r²SCAN predicts that Ca5Ge2S in Cmcm has a ΔEf of -1.04 eV per atom.
optB86b-vdW predicts that Cu3RuS8 in R-3 has a ΔEf of -0.32 eV per atom.
r²SCAN+U gives CaNiO5Y2 in P2_1/c a ΔEf of -3.10 eV per atom.
r²SCAN+U predicts that GaIrO5Ti in Cc has a ΔEf of -2.12 eV per atom.
r²SCAN+rVV10 gives Al2O5Sn in P2_1/c a ΔEf of -2.81 eV per atom.
r²SCAN predicts that GePt2Ti in Pmm2 has a ΔEf of -0.74 eV per atom.
r²SCAN predicts that TiCoH3 in Cmcm has a ΔEf of -0.31 eV per atom.
r²SCAN gives Sr3GaSb3 in C2/m (no spin) a ΔEf of -1.01 eV per atom.
r²SCAN+U+rVV10 predicts that O6Sn2V in Pnnm has a ΔEf of -2.13 eV per atom.
r²SCAN+rVV10 gives BiPd2S6Zr in Pm a ΔEf of -0.78 eV per atom.
HSE gives YSc2N3 in P-3m1 a ΔEf of -1.93 eV per atom.
r²SCAN+rVV10 gives AuS2Sc in R-3m a ΔEf of -1.37 eV per atom.